Simulation summary

PW91 run on Ga2Te2ClI, sheet (remark: doubtful: the k-points may have missed a band edge, or a crossing of bands) finished: effective mass of electrons = 0.41 m_0
AM05 run on normal spinel TiMg₂O₄ (remark: doubtful) finished: effective mass of electrons = 2.73 m_0
PBE+D3(BJ) run on Janus SnSSe, biaxially strained by +1.5% in the (0001) plane, cell otherwise fixed finished: effective mass of electrons = 0.33 m_0
GGA-PBEsol run on ordered AlAs₀.₂₅Sb₀.₇₅ [Cm], biaxial ε_∥ = -0.75%, (010) plane (remark: doubtful) finished: effective mass of electrons = 0.26 m_0
PBE+D3(BJ) run on SnGeSi6O16 [C2], -1% biaxial strain in the (010) plane finished: effective mass of electrons = 0.75 m_0
GGA-PBE run on HfOS [P2₁3] finished: effective mass of electrons = 0.93 m_0
r²SCAN run on AlLuLa₂O₆ [C2/m] finished: effective mass of electrons = 1.06 m_0
LAK run on CsH₂PO₄ [P2₁/m], [001], [010] shear strain component = +1.12% finished: effective mass of electrons = 0.46 m_0
r²SCAN run on Na3SrYSe4 [P-43m], on the lattice of Na3CaYSe4 finished: effective mass of electrons = 1.38 m_0
PBE+D3(BJ) run on MoSSe [P6̄m2], biaxial ε_∥ = +2%, (0001) plane finished: effective mass of electrons = 0.58 m_0
GGA-PBEsol run on ordered Si₀.₅Ge₂.₅N₄ [Pm], uniaxial [001] strain of +1.5%, laterally clamped finished: effective mass of electrons = 0.28 m_0
GGA-PBE run on ordered BaZr₀.₅Ti₀.₅O₃ [Amm2] finished: effective mass of electrons = 0.75 m_0